r2SCAN run on MoPt2-type VPt₂ in Immm, no. 71, (011)-oriented surface, Pt-terminated, with V beneath finished: half the trace of the surface stress tensor (tensile positive) = 2.1 N/m
r2SCAN run on Cr2ZrTaO8 in Cmmm, (100) surface, ending in 2 O over Cr2ZrTaO4 finished: half the trace of the surface stress tensor (tensile positive) = 1.0 N/m